crystal  case  method  remark  initial-state ΔBE(O 1s) vs. the O mean in the defect-free film [eV]  initial-state O 1s core-level binding energy shift relative to the same atom in the defect-free structure [eV]
am-InGaZnO4  O atom (bonded to 2 In and 1 Zn; 3.03 Å from the defect) at an O vacancy holding one H (charge +1; as H on metal; the missing O was bonded to 1 In, 1 Ga and 1 Zn; nearest metals In at 1.9 Å, Ga at 2.3 Å, Zn at 2.4 Å, In at 2.8 Å and In at 3.4 Å)  DFT-r2SCAN  not checked against measurements; a learned potential made the glass; without the cell's charged background, about 0.2 eV higher per unit of positive charge; with the core hole its sign may differ  -0.25  0.30